Simulation summary

* Au₃Ag₂(0 0 1) surface (Immm), 14.3 Å film: PET-OMAD-S (machine-learned potential) surface formation energy 1.20 J/m²
* TiCrH(0 1 0) surface (Amm2), 6.4 Å film: PBEsol (remark: doubtful: it includes the strain energy of another functional's geometry) surface formation energy 2.34 J/m²
* Ru (Fm-3m), (111) surface, 10.9 Å film: r²SCAN surface formation energy 2.49 J/m²
* RhRu₂(0001) surface (P-3m1), 13.2 Å film: PW91 (remark: doubtful: it includes the strain energy of another functional's geometry) surface formation energy 2.81 J/m²
* CoNiGe2Si2 (R3m), (11-20) surface, 3.9 Å film: r²SCAN (remark: doubtful: it includes the strain energy of another functional's geometry) surface formation energy 1.29 J/m²
* Y₂Ni₂Al(1 0 0) surface (Immm), 8.3 Å film: PBEsol surface formation energy 1.54 J/m²
* HfZrTi₂O₈(1 0 0) surface (Imm2), 10.1 Å film: SCAN (remark: doubtful: it includes the strain energy of another functional's geometry) surface formation energy 1.11 J/m²
* TiAl₄(0 0 1) surface (Immm), 21.1 Å film: CHGNet 0.3.0 (machine-learned potential) surface formation energy 0.70 J/m²
* GaAlN2 (Pmc21), (010) surface, 16.3 Å film: PBE (remark: doubtful: it includes the strain energy of another functional's geometry) surface formation energy 1.67 J/m²
* fluorite CdF₂(1 1 1) surface, 19.0 Å film: r²SCAN surface formation energy 0.48 J/m²
* delta-WN(11-20) surface, 5.7 Å film: PW91 (remark: doubtful: it includes the strain energy of another functional's geometry) surface formation energy 1.80 J/m²
* MgSiN₂(11-20) surface (P3m1), 9.3 Å film: r²SCAN (remark: doubtful: it includes the strain energy of another functional's geometry) surface formation energy 0.99 J/m²
* CdZnSSe(11-20) surface (R3m), 4.1 Å film: PBE surface formation energy 0.17 J/m²
* cubic RbBH₄(0 0 1) surface (F-43m), 13.9 Å film: PET-OMAD-S+D3(BJ) (machine-learned potential) surface formation energy 0.23 J/m²
* WVO4 (Cmmm), (010) surface, 6.7 Å film: LDA surface formation energy 1.15 J/m²
* PtNiSi₂(0 1 0) surface (Pmc2₁), 5.9 Å film: optB88-vdW (remark: doubtful: it includes the strain energy of another functional's geometry) surface formation energy 2.16 J/m²